DFT results

When Cs2Ag2SeTe (space group P4mm) is calculated with DFT (PBEsol), the hole effective mass (harmonic mean over directions) is 0.523 m_e.
When rhombohedral InYAgNaI6 (space group No. 146) is calculated with DFT (PBEsol), the hole effective mass (harmonic mean over directions) is 1.652 m_e, the isotropic shear modulus μ (Hill approximation) is 4.85 GPa, the Hill Young's modulus E_H is 13.35 GPa, the elastic constant C11 is 24.47 GPa, the elastic constant C12 is 14.06 GPa and the elastic constant C13 is 15.04 GPa.
When Cs2SiAsP (space group Ima2) is calculated with r2SCAN meta-GGA, the hole effective mass (harmonic mean over directions) is 0.788 m_e, the highest Γ-point phonon frequency of the simulation cell is 460.7 cm^-1 and the ΔE_mix vs. Ibam Cs2SiP2 and Ibam Cs2SiAs2 is 2.301 meV/atom.
We ran r2SCAN meta-GGA on Li2Pd3O4 (space group Immm) and found that its hole effective mass (harmonic mean over directions) is 0.654 m_e and its highest Γ-point phonon frequency of the simulation cell is 596.6 cm^-1.
We ran DFT-LDA on monoclinic AgCuN2C2O2 (space group No. 12) and found that its hole effective mass (harmonic mean over directions) is 0.919 m_e, its isotropic shear modulus μ (Hill approximation) is 11.40 GPa, its Hill Young's modulus E_H is 30.35 GPa, its highest Γ-point phonon frequency of the simulation cell is 2175 cm^-1 and its Poisson's ratio ν_H in the Hill approximation is 0.331.
When SrYAgSe3 (space group C2/m) is calculated with DFT (PBEsol), the hole effective mass (harmonic mean over directions) is 0.294 m_e, the isotropic shear modulus μ (Hill approximation) is 27.01 GPa, the Hill Young's modulus E_H is 69.70 GPa, the Poisson's ratio ν_H in the Hill approximation is 0.290, the polycrystalline longitudinal sound velocity is 3.990 km/s and the shear sound speed (polycrystalline) is 2.169 km/s.
We ran r2SCAN+rVV10 on monoclinic Sn2Si5Ge (space group No. 6) (remark: doubtful: the gap is so narrow that the bands may be inverted) and found that its hole effective mass (harmonic mean over directions) is 0.149 m_e.
When rhombohedral MgGeO3 (space group No. 155) is calculated with r2SCAN meta-GGA (remark: doubtful: two programs disagree under PBEsol), the hole effective mass (harmonic mean over directions) is 2.574 m_e.
We ran DFT-LDA on tetragonal AlAgTe2 (space group No. 115) and found that its hole effective mass (harmonic mean over directions) is 0.182 m_e, its isotropic shear modulus μ (Hill approximation) is 17.37 GPa, its Hill Young's modulus E_H is 47.18 GPa, its elastic constant C11 is 83.54 GPa and its elastic constant C12 is 33.17 GPa.
When La4TeSe3At4 (space group Cm) is calculated with DFT-LDA, the hole effective mass (harmonic mean over directions) is 0.526 m_e.
When rhombohedral CaSrS2 (space group No. 166) is calculated with AM05, the hole effective mass (harmonic mean over directions) is 0.491 m_e, the isotropic shear modulus μ (Hill approximation) is 36.90 GPa, the Hill Young's modulus E_H is 90.48 GPa, the elastic constant C11 is 100.8 GPa and the elastic constant C12 is 28.28 GPa.
We ran N12 on Sc2SbAsSe6 (space group Pm) and found that its hole effective mass (harmonic mean over directions) is 0.453 m_e.
When tetragonal CdRb2GeS4 (space group No. 82) is calculated with r2SCAN meta-GGA, the hole effective mass (harmonic mean over directions) is 1.234 m_e.
When triclinic Ga2Si2S3O3 (space group No. 1) is calculated with r2SCAN+D3(BJ)-ATM, the hole effective mass (harmonic mean over directions) is 1.528 m_e.
We ran r2SCAN+D3(BJ)-ATM on triclinic Ga2ZnS2Te2 (space group No. 1) and found that its hole effective mass (harmonic mean over directions) is 0.560 m_e.
When orthorhombic AgNa2RbSO (space group No. 31) is calculated with vdW-DF3-opt2, the hole effective mass (harmonic mean over directions) is 2.160 m_e.
We ran rev-vdW-DF2 on trigonal HgMgTe2 (space group No. 156) (remark: doubtful: the gap is so narrow that the bands may be inverted) and found that its hole effective mass (harmonic mean over directions) is 0.087 m_e.
When trigonal AlGa4TlP6 (space group No. 156) is calculated with DFT-LDA, the hole effective mass (harmonic mean over directions) is 0.248 m_e.
We ran AK13 on rhombohedral Ga7P4As2Sb (space group No. 160) and found that its hole effective mass (harmonic mean over directions) is 0.255 m_e.
When hexagonal ZrMgSe2 (space group No. 194) is calculated with r2SCAN meta-GGA (remark: doubtful), the hole effective mass (harmonic mean over directions) is 0.384 m_e.
When trigonal Zn7MgS8 (space group No. 156) is calculated with mTASK, the hole effective mass (harmonic mean over directions) is 0.541 m_e.
When triclinic CuSc3O6 (space group No. 2) is calculated with LDA+U (remark: doubtful), the hole effective mass (harmonic mean over directions) is 1.129 m_e.
When cubic Hg3MgS4 (space group No. 215) is calculated with DFT-LDA (remark: doubtful: the gap is so narrow that the bands may be inverted), the hole effective mass (harmonic mean over directions) is 0.124 m_e.
We ran DFT (PBEsol) on cubic Ga2Si2O7 (space group No. 227) (remark: doubtful) and found that its hole effective mass (harmonic mean over directions) is 1.481 m_e.